Q: What does PET-OMat-S (machine-learned potential) give for Pt2CoTi3Ge3 [R32, #155]?
A: The transverse speed of sound in a polycrystal is 2.634 km/s and the elastic Debye temperature is 356.1 K.

Q: What does DFT-PBEsol give for AlZrC [P4/nmm, #129]?
A: The density of states within about 0.2 eV of the Fermi level is 0.327 states/eV per atom, the Drude plasma energy (mean over directions) is 5.920 eV, the Drude plasma energy (in the basal plane) is 6.373 eV, the Drude plasma energy (along c) is 4.888 eV, the resistivity times mean free path, ρλ (mean over directions) is 11.13 10⁻¹⁶ Ω m² and the resistivity times mean free path, ρλ (in the basal plane) is 9.796 10⁻¹⁶ Ω m².

Q: What does DFT-PBEsol give for Cd2GeTe4 [I-4, #82]?
A: The elastic Debye temperature is 169.3 K.

Task: estimate the DFT-r2SCAN result for Ga2Al3P5 [R3m] (at 2 GPa).
Answer: change in volume -2.117 %

Task: estimate the DFT-PBEsol result for PdNbTa2 [P4/mmm, #123].
Answer: elastic Debye temperature 297.3 K

Q: What does DFT-PBEsol give for PdPt7 [Fm-3m, #225]?
A: The lowest optical phonon at the zone centre (negative if imaginary) is 94.36 cm⁻¹.

Task: estimate the PBEsol+DMFT result for Fe4PtNi [Cmmm].
Answer: calculated band gap 0.00 eV

Task: estimate the DFT-PBEsol result for AlGaInP3 [Pmm2, #25].
Answer: calculated band gap 1.42 eV

Task: estimate the DFT-r2SCAN result for Hf2AlN MAX phase [P63/mmc].
Answer: density 10.57 g/cm³, mean distance to the nearest neighbour 2.412 Å, lattice constant a 3.180 Å, lattice constant c 14.28 Å and mean distance from the Hf site to its 3 nearest neighbours 2.238 Å

Task: estimate the DFT (LDA) result for Pb4ZnS2Te3 [R3m, #160].
Answer: formation energy -0.25 eV/atom

Q: What does MACE-MPA-0 (machine-learned potential) give for B19 VPt [Pmma]?
A: The lowest optical phonon at the zone centre (negative if imaginary) is 75.84 cm⁻¹.

Q: What does DFT (LDA) give for BiInY6O2 [Fm-3m, #225] (-0.5% [110] uniaxial strain)?
A: The volume is 20.7 Å³/atom.